transition-state theory on optB88-vdW//r²SCAN+rVV10 gives the reaction O-H* + hexyne → O-(hexyne·H)* (hexyne = 3-hexyne) on OH-terminated amorphous SiO2 (4.1 OH nm⁻²) (1.45 nm² supercell, gas pressure 10 Pa) (remark: r2SCAN+rVV10 missed its lab check on sticking probabilities; one patch of a glass that a learned potential made; the slab has a lower form) a kB T² d ln k/dT for the reaction from the adsorbed state at 250 °C of 1.37 eV, a log10 k_fwd (k_fwd in s⁻¹, adsorbed reactant) at 250 °C of -2.3, a log kb (base 10, backward reaction, s⁻¹) at 250 °C of -6.2 and a log10 of the reaction probability per impingement at T = 250 °C of -10.1.

transition-state theory on r²SCAN+rVV10 gives the reaction MoCl5 → MoCl4* + Cl* at a full inhibitor layer of (dimethylamino)dimethyl(octyl)silane (bound by SiMe2(nOct)(NMe2) → SiC11H26N* + CH3*; 1.3 per nm²), less one molecule per cell, on bare tungsten(110) (1.48 nm² supercell, gas pressure 10 Pa) (remark: not checked against measurements; from a constrained structure, not a true saddle; other bonds change too; the inhibitors move aside, over an unknown barrier; with estimated vibrations) a kB T² d ln k/dT for the reaction from the adsorbed state at 400 °C of 0.52 eV, a base-10 logarithm of the Arrhenius A factor for reaction from the adsorbed precursor state in s⁻¹ at 400 °C of 13.2, a log10 k_fwd (k_fwd in s⁻¹, adsorbed reactant) at 400 °C of 9.3, a log kb (base 10, backward reaction, s⁻¹) at 400 °C of 7.5 and a log10 of the forward rate per site in s⁻¹ at 400 °C, ignoring the reverse reaction of 4.1.

transition-state theory on r²SCAN+rVV10 gives the reaction Ru(EtCp)(dmpd) → C14H19Ru* + H* (by C-H scission; Ru(EtCp)(dmpd) = (2,4-dimethylpentadienyl)(ethylcyclopentadienyl)ruthenium) at a full inhibitor layer of aniline (bound by aniline → C6H6N* + ½ H2; 1.9 per nm²) on bare ruthenium(0001) (1.57 nm² supercell, gas pressure 10 Pa) (remark: not checked against measurements; with estimated vibrations) a kB T² d ln k/dT for the reaction from the adsorbed state at 250 °C of 0.16 eV, a base-10 logarithm of the Arrhenius A factor for reaction from the adsorbed precursor state in s⁻¹ at 250 °C of 14.0, a log10 k_fwd (k_fwd in s⁻¹, adsorbed reactant) at 250 °C of 12.5, a log kb (base 10, backward reaction, s⁻¹) at 250 °C of 6.3 and a log10 of the reaction probability per impingement at T = 250 °C of 0.0.

transition-state theory on ωB97M-V//r²SCAN+rVV10 predicts that the reaction Ru(tmm)(CO)3 → Ru(tmm)(CO)2* + CO (Ru(tmm)(CO)3 = tricarbonyl(trimethylenemethane)ruthenium) at a full inhibitor layer of benzenethiol (bound by PhSH + NH2* → C6H5S* + NH3; 3.4 per nm²) on amorphous Si3N4 with 4.3 NH2 and 4.3 NH per nm² (1.16 nm² cell, gas at 10 Pa) (remark: not checked against measurements; a higher saddle may lie on the way; from a constrained structure, not a true saddle; its edge-sharing tetrahedra may be unusually reactive; one patch of a glass that a learned potential made; the slab has a lower form; with estimated vibrations) has a kB T² d ln k/dT for the reaction from the adsorbed state at 250 °C of 2.86 eV, a log10 k_fwd (k_fwd in s⁻¹, adsorbed reactant) at 250 °C of -14.1, a log kb (base 10, backward reaction, s⁻¹) at 250 °C of 11.1 and a log10 of the reaction probability per impingement at T = 250 °C of -27.1.

transition-state theory on r²SCAN+rVV10 gives the reaction C3H9OSi* + H2 → C3H10OSi + H* at a full inhibitor layer of (diethylamino)trimethylsilane (bound by SiMe3(NEt2) + H* → SiC3H9* + C4H11N; 2.7 per nm²) on OH-terminated amorphous Al2O3 (7.2 OH nm⁻²) (1.11 nm² supercell, gas pressure 10 Pa) (remark: this method missed its lab check on layers' densities and losses; one patch of a glass that a learned potential made; the slab has a lower form) a kB T² d ln k/dT for the reaction from the adsorbed state at 250 °C of 1.62 eV, a base-10 logarithm of the Arrhenius A factor for reaction from the adsorbed precursor state in s⁻¹ at 250 °C of 10.2, a log10 k_fwd (k_fwd in s⁻¹, adsorbed reactant) at 250 °C of -5.4, a log kb (base 10, backward reaction, s⁻¹) at 250 °C of 8.1, a −kB d ln k_des/d(1/T) of the gaseous product at 250 °C of 1.15 eV and a log10 A (s⁻¹) for desorption of the gaseous product at 250 °C of 18.4.

transition-state theory on optB88-vdW//r²SCAN+rVV10 predicts that the reaction acetone → C3H5O* + H* (by C-H scission, on the surface's metal atoms) on clean TiN(100) (1.16 nm² supercell, gas pressure 10 Pa) (remark: r2SCAN+rVV10 missed its lab check on sticking probabilities) has a kB T² d ln k/dT for the reaction from the adsorbed state at 250 °C of 0.89 eV, a log10 k_fwd (k_fwd in s⁻¹, adsorbed reactant) at 250 °C of 5.6, a log kb (base 10, backward reaction, s⁻¹) at 250 °C of 4.8 and a log10 of the reaction probability per impingement at T = 250 °C of -2.7.

transition-state theory on optB88-vdW//r²SCAN+rVV10 predicts that the reaction Hf(NMe2)4 → HfC8H24N4(H)* (in which the surface's O-H bond parts, with what it took from the surface in brackets; Hf(NMe2)4 = tetrakis(dimethylamido)hafnium) at a full inhibitor layer of methoxytrimethylsilane (bound by SiMe3(OMe) + H* → SiC3H9* + CH4O; 2.5 per nm²) on amorphous HfO2 with 6.7 OH per nm² (1.19 nm² cell, gas at 10 Pa) (remark: not checked against measurements; an unconfirmed saddle; one patch of a glass that a learned potential made; with estimated vibrations) has a kB T² d ln k/dT for the reaction from the adsorbed state at 250 °C of 0.30 eV, a log10 k_fwd (k_fwd in s⁻¹, adsorbed reactant) at 250 °C of 8.3 and a log10 of the forward rate per site in s⁻¹ at 250 °C, ignoring the reverse reaction of 0.9.